Simulation summary

| Crystal | System | Functional | Remark | σ_max (total electron-impact ionization) [Å²] | Electron energy at the ionization cross section maximum [eV] |
|---|---|---|---|---|---|
| gaseous GeHBr2 | name: dibromogermyl radical | binary-encounter-Bethe (BEB) theory on Hartree-Fock orbitals with an ωB97M-V threshold | not checked against measurements | 11.6 | 60 |
| gaseous GeClI2 | name: chlorodiiodogermyl radical | binary-encounter-Bethe (BEB) theory on Hartree-Fock orbitals with an ωB97M-V threshold | not checked against measurements | 16.3 | 58 |